DFT results

Calculations on Pt2RbO3 in #166 with r2SCAN shifted to the HSE06 gap+SOC yield a no(589 nm) of 2.63 and a c-axis refractive index at 589 nm of 2.02.

With DFT-HSE06, we obtain for OsTl3F8 in #186 a theoretical energy band gap of 1.68 eV.